Calculated properties

P21/c ZrO2 co-doped with 3.12% Gd and 3.12% Sc on the cation sublattice, charge-compensated by vacancies on 1.56% of O sites, stress-free, one quasi-random Zr30GdScO63 cell | PBEsol (remark: not checked against measurements) | shortest pseudocubic lattice parameter 5.144 Å | pseudocubic lattice parameter bpc, with apc ≤ bpc ≤ cpc 5.218 Å | maximum pseudocubic lattice parameter 5.297 Å
Fe:ZrO2 in the antipolar Pbca phase, 6.25 cation% Fe, with compensating V_O on 1.56% of O sites, stress-free, one quasi-random Zr30Fe2O63 cell | r2SCAN (remark: not checked against measurements) | shortest pseudocubic lattice parameter 5.040 Å | pseudocubic lattice parameter bpc, with apc ≤ bpc ≤ cpc 5.099 Å | maximum pseudocubic lattice parameter 5.249 Å
monoclinic P21/c HfO2, clamped to the polar phase's (111) plane at -3% biaxial strain, in its own lowest orientation | PBEsol (remark: not checked against measurements; the monoclinic phase is strongly distorted) | shortest pseudocubic lattice parameter 5.007 Å | pseudocubic lattice parameter bpc, with apc ≤ bpc ≤ cpc 5.127 Å | maximum pseudocubic lattice parameter 5.326 Å
Sc-substituted m-phase Hf0.5Zr0.5O2 (P21/c) with a Sc cation fraction of 12.5% and a compensating O-vacancy fraction of 3.12%, clamped to the polar phase's (001) plane at -2% biaxial strain, in its own lowest orientation, one quasi-random Hf14Zr14Sc4O62 cell | LDA (remark: not checked against measurements) | shortest pseudocubic lattice parameter 4.906 Å | pseudocubic lattice parameter bpc, with apc ≤ bpc ≤ cpc 5.039 Å | maximum pseudocubic lattice parameter 5.328 Å
Ca:ZrO2 in the antipolar Pbca phase, 3.12 cation% Ca, with compensating V_O on 1.56% of O sites, clamped to the polar phase's (001) plane at +3% biaxial strain, in its own lowest orientation, one quasi-random Zr31CaO63 cell | r2SCAN+rVV10 (remark: not checked against measurements) | shortest pseudocubic lattice parameter 4.919 Å | pseudocubic lattice parameter bpc, with apc ≤ bpc ≤ cpc 5.217 Å | maximum pseudocubic lattice parameter 5.431 Å
tetragonal P42/nmc phase of ZrO2 with La (3.12% of cation sites) and Y (3.12% of cation sites), charge-balanced by vacancies on 1.56% of the O sublattice, stress-free, one quasi-random Zr30LaYO63 cell | r2SCAN+rVV10 (remark: not checked against measurements) | shortest pseudocubic lattice parameter 5.108 Å | pseudocubic lattice parameter bpc, with apc ≤ bpc ≤ cpc 5.111 Å | maximum pseudocubic lattice parameter 5.206 Å
Al/Ta co-doped tetragonal ZrO2 (P42/nmc) with 12.5% Al and 12.5% Ta on the cation sites, stress-free, one quasi-random Zr24Al4Ta4O64 cell | r2SCAN+rVV10 (remark: not checked against measurements; the tetragonal cell is distorted, and is tetragonal only on average) | shortest pseudocubic lattice parameter 5.007 Å | pseudocubic lattice parameter bpc, with apc ≤ bpc ≤ cpc 5.038 Å | maximum pseudocubic lattice parameter 5.252 Å
Pb-substituted m-phase HfO2 (P21/c) with a Pb cation fraction of 9.38% and a compensating O-vacancy fraction of 4.69%, stress-free, one quasi-random Hf29Pb3O61 cell | PBEsol (remark: not checked against measurements) | shortest pseudocubic lattice parameter 5.067 Å | pseudocubic lattice parameter bpc, with apc ≤ bpc ≤ cpc 5.221 Å | maximum pseudocubic lattice parameter 5.289 Å
tetragonal (P42/nmc) Hf0.5Zr0.5O2 with Ba on 3.12% of the cation sites and compensating vacancies on 1.56% of the O sites, clamped to the polar phase's (001) plane at +2% biaxial strain, in its own lowest orientation, one quasi-random Zr16Hf15BaO63 cell | PBEsol (remark: not checked against measurements; the tetragonal cell is distorted, and is tetragonal only on average) | shortest pseudocubic lattice parameter 5.077 Å | pseudocubic lattice parameter bpc, with apc ≤ bpc ≤ cpc 5.138 Å | maximum pseudocubic lattice parameter 5.368 Å
Sc-substituted m-phase Hf0.5Zr0.5O2 (P21/c) with a Sc cation fraction of 6.25% and a compensating O-vacancy fraction of 1.56%, clamped to the polar phase's (111) plane at +2% biaxial strain, in its own lowest orientation, one quasi-random Hf15Zr15Sc2O63 cell | r2SCAN+rVV10 (remark: not checked against measurements) | shortest pseudocubic lattice parameter 4.958 Å | pseudocubic lattice parameter bpc, with apc ≤ bpc ≤ cpc 5.117 Å | maximum pseudocubic lattice parameter 5.311 Å
Al-substituted m-phase ZrO2 (P21/c) with an Al cation fraction of 6.25% and a compensating O-vacancy fraction of 1.56%, clamped to the polar phase's (001) plane at +2% biaxial strain, in its own lowest orientation, one quasi-random Zr30Al2O63 cell | r2SCAN+rVV10 (remark: not checked against measurements) | shortest pseudocubic lattice parameter 5.138 Å | pseudocubic lattice parameter bpc, with apc ≤ bpc ≤ cpc 5.145 Å | maximum pseudocubic lattice parameter 5.362 Å
monoclinic P21/c ZrO2 doped with 6.25% Ti on the cation sites, clamped to the polar phase's (111) plane at -2% biaxial strain, in its own lowest orientation, one quasi-random Zr30Ti2O64 cell | r2SCAN (remark: not checked against measurements; the monoclinic phase is strongly distorted) | shortest pseudocubic lattice parameter 5.063 Å | pseudocubic lattice parameter bpc, with apc ≤ bpc ≤ cpc 5.168 Å | maximum pseudocubic lattice parameter 5.379 Å
Ce:Hf0.5Zr0.5O2 in the antipolar Pbca phase, 18.8 cation% Ce, stress-free, one quasi-random Hf13Zr13Ce6O64 cell | LDA | shortest pseudocubic lattice parameter 5.068 Å | pseudocubic lattice parameter bpc, with apc ≤ bpc ≤ cpc 5.098 Å | maximum pseudocubic lattice parameter 5.235 Å
Gd:ZrO2 in the antipolar Pbca phase, 6.25 cation% Gd, with compensating V_O on 1.56% of O sites, clamped to the polar phase's (111) plane at +3% biaxial strain, in its own lowest orientation, one quasi-random Zr30Gd2O63 cell | r2SCAN+rVV10 (remark: not checked against measurements) | shortest pseudocubic lattice parameter 5.152 Å | pseudocubic lattice parameter bpc, with apc ≤ bpc ≤ cpc 5.154 Å | maximum pseudocubic lattice parameter 5.327 Å
antipolar orthorhombic (Pbca) ZrO2 with Al on 6.25% of the cation sites, Ga on 6.25% of the cation sites and compensating vacancies on 3.12% of the O sites, stress-free, one quasi-random Zr28Al2Ga2O62 cell | r2SCAN (remark: not checked against measurements) | shortest pseudocubic lattice parameter 5.045 Å | pseudocubic lattice parameter bpc, with apc ≤ bpc ≤ cpc 5.073 Å | maximum pseudocubic lattice parameter 5.201 Å
tetragonal (P42/nmc) phase of Hf0.5Zr0.5O2 doped with Be on 3.12% of cation sites, with 1.56% of the O sites vacant for charge compensation, clamped to the polar phase's (001) plane at -2% biaxial strain, in its own lowest orientation, one quasi-random Zr16Hf15BeO63 cell | r2SCAN (remark: not checked against measurements; the tetragonal cell is distorted, and is tetragonal only on average) | shortest pseudocubic lattice parameter 4.948 Å | pseudocubic lattice parameter bpc, with apc ≤ bpc ≤ cpc 5.127 Å | maximum pseudocubic lattice parameter 5.156 Å
tetragonal (P42/nmc) phase of ZrO2 doped with La on 6.25% of cation sites, with 1.56% of the O sites vacant for charge compensation, clamped to the polar phase's (001) plane at -3% biaxial strain, in its own lowest orientation, one quasi-random Zr30La2O63 cell | PBEsol (remark: not checked against measurements) | shortest pseudocubic lattice parameter 4.924 Å | pseudocubic lattice parameter bpc, with apc ≤ bpc ≤ cpc 5.126 Å | maximum pseudocubic lattice parameter 5.259 Å
monoclinic (P21/c) ZrO2 with Pb on 3.12% of the cation sites and compensating vacancies on 1.56% of the O sites, stress-free, one quasi-random Zr31PbO63 cell | HSE06 (remark: not checked against measurements) | shortest pseudocubic lattice parameter 5.147 Å | pseudocubic lattice parameter bpc, with apc ≤ bpc ≤ cpc 5.221 Å | maximum pseudocubic lattice parameter 5.325 Å
nonpolar orthorhombic Pbcn HfO2 co-doped with 6.25 cat.% Al and 6.25 cat.% Sc and charge-compensated by vacancies on 3.12% of the oxygen sites, stress-free, one quasi-random Hf28Al2Sc2O62 cell | r2SCAN+rVV10 (remark: not checked against measurements) | shortest pseudocubic lattice parameter 4.922 Å | pseudocubic lattice parameter bpc, with apc ≤ bpc ≤ cpc 5.160 Å | maximum pseudocubic lattice parameter 5.602 Å
La:Hf0.5Zr0.5O2 in the antipolar Pbca phase, 6.25 cation% La, with compensating V_O on 1.56% of O sites, clamped to the polar phase's (111) plane at +2% biaxial strain, in its own lowest orientation, one quasi-random Hf15Zr15La2O63 cell | r2SCAN (remark: not checked against measurements) | shortest pseudocubic lattice parameter 5.126 Å | pseudocubic lattice parameter bpc, with apc ≤ bpc ≤ cpc 5.145 Å | maximum pseudocubic lattice parameter 5.317 Å
tetragonal (P42/nmc) Hf0.5Zr0.5O2 with Mg on 9.38% of the cation sites and compensating vacancies on 4.69% of the O sites, stress-free, one quasi-random Zr15Hf14Mg3O61 cell | r2SCAN (remark: not checked against measurements) | shortest pseudocubic lattice parameter 5.072 Å | pseudocubic lattice parameter bpc, with apc ≤ bpc ≤ cpc 5.073 Å | maximum pseudocubic lattice parameter 5.130 Å
gallium and fluorine co-doped monoclinic ZrO2 (P21/c) with cation-site and anion-site dopant fractions of 3.12% and 1.56% respectively, stress-free, one quasi-random Zr31GaO63F cell | LDA (remark: not checked against measurements) | shortest pseudocubic lattice parameter 5.085 Å | pseudocubic lattice parameter bpc, with apc ≤ bpc ≤ cpc 5.167 Å | maximum pseudocubic lattice parameter 5.251 Å
Zn-substituted m-phase HfO2 (P21/c) with a Zn cation fraction of 9.38% and a compensating O-vacancy fraction of 4.69%, stress-free, one quasi-random Hf29Zn3O61 cell | r2SCAN (remark: not checked against measurements) | shortest pseudocubic lattice parameter 5.128 Å | pseudocubic lattice parameter bpc, with apc ≤ bpc ≤ cpc 5.135 Å | maximum pseudocubic lattice parameter 5.291 Å
Te:Hf0.5Zr0.5O2 in the antipolar Pbca phase, 6.25 cation% Te, stress-free, one quasi-random Hf15Zr15Te2O64 cell | r2SCAN (remark: not checked against measurements) | shortest pseudocubic lattice parameter 5.046 Å | pseudocubic lattice parameter bpc, with apc ≤ bpc ≤ cpc 5.102 Å | maximum pseudocubic lattice parameter 5.266 Å
antipolar orthorhombic HfO2 (Pbca) with 12.5 cat.% La, 6.25 cat.% Ge and charge-compensating oxygen vacancies (3.12% of O sites), stress-free, one quasi-random Hf26La4Ge2O62 cell | r2SCAN (remark: not checked against measurements) | shortest pseudocubic lattice parameter 5.087 Å | pseudocubic lattice parameter bpc, with apc ≤ bpc ≤ cpc 5.143 Å | maximum pseudocubic lattice parameter 5.279 Å
monoclinic (P21/c) ZrO2 with Mg on 3.12% of the cation sites and compensating vacancies on 1.56% of the O sites, clamped to the polar phase's (001) plane at +1% biaxial strain, in its own lowest orientation, one quasi-random Zr31MgO63 cell | PBEsol (remark: not checked against measurements) | shortest pseudocubic lattice parameter 5.099 Å | pseudocubic lattice parameter bpc, with apc ≤ bpc ≤ cpc 5.250 Å | maximum pseudocubic lattice parameter 5.300 Å
tetragonal (P42/nmc) phase of ZrO2 doped with Ba on 3.12% of cation sites, with 1.56% of the O sites vacant for charge compensation, clamped to the polar phase's (111) plane at +1% biaxial strain, in its own lowest orientation, one quasi-random Zr31BaO63 cell | r2SCAN (remark: not checked against measurements; the tetragonal cell is distorted, and is tetragonal only on average) | shortest pseudocubic lattice parameter 5.128 Å | pseudocubic lattice parameter bpc, with apc ≤ bpc ≤ cpc 5.151 Å | maximum pseudocubic lattice parameter 5.236 Å
tetragonal (P42/nmc) Hf0.5Zr0.5O2 with Ge on 6.25% of the cation sites, clamped to the polar phase's (111) plane at -1% biaxial strain, in its own lowest orientation, one quasi-random Hf15Zr15Ge2O64 cell | LDA (remark: not checked against measurements; the tetragonal cell is distorted, and is tetragonal only on average) | shortest pseudocubic lattice parameter 5.018 Å | pseudocubic lattice parameter bpc, with apc ≤ bpc ≤ cpc 5.037 Å | maximum pseudocubic lattice parameter 5.144 Å
tetragonal (P42/nmc) phase of Hf0.5Zr0.5O2 doped with Lu on 6.25% of cation sites, with 1.56% of the O sites vacant for charge compensation, clamped to the polar phase's (001) plane at -2% biaxial strain, in its own lowest orientation, one quasi-random Hf15Zr15Lu2O63 cell | PBEsol (remark: not checked against measurements) | shortest pseudocubic lattice parameter 4.944 Å | pseudocubic lattice parameter bpc, with apc ≤ bpc ≤ cpc 5.110 Å | maximum pseudocubic lattice parameter 5.143 Å
Pbca HfO2 doped with 6.25% Si on the cation sublattice plus 3.12% uncompensated vacancies on the O sublattice, stress-free, one quasi-random Hf30Si2O62 cell | r2SCAN (remark: not checked against measurements) | shortest pseudocubic lattice parameter 4.985 Å | pseudocubic lattice parameter bpc, with apc ≤ bpc ≤ cpc 5.066 Å | maximum pseudocubic lattice parameter 5.208 Å
Ti:Hf0.5Zr0.5O2 in the antipolar Pbca phase, 6.25 cation% Ti, clamped to the polar phase's (111) plane at -3% biaxial strain, in its own lowest orientation, one quasi-random Hf15Zr15Ti2O64 cell | r2SCAN (remark: not checked against measurements) | shortest pseudocubic lattice parameter 4.969 Å | pseudocubic lattice parameter bpc, with apc ≤ bpc ≤ cpc 5.007 Å | maximum pseudocubic lattice parameter 5.183 Å
antipolar orthorhombic (Pbca) ZrO2 with Ca on 3.12% of the cation sites, compensating vacancies on 1.56% of the O sites and uncompensated vacancies on 1.56% of the O sites, stress-free, one quasi-random Zr31CaO62 cell | PBEsol (remark: not checked against measurements) | shortest pseudocubic lattice parameter 5.024 Å | pseudocubic lattice parameter bpc, with apc ≤ bpc ≤ cpc 5.085 Å | maximum pseudocubic lattice parameter 5.247 Å